1. AlZnY2 in No. 38, neutral zinc-on-aluminum antisite, cell size N_atoms = 24: r2SCAN+D3(BJ) N(E) within ~0.4 eV of EF 0.903 states/eV per atom
2. Sn6CuPd12 in No. 148, neutral tin monovacancy, cell size N_atoms = 38: PBEsol N(E) within ~0.4 eV of EF 0.385 states/eV per atom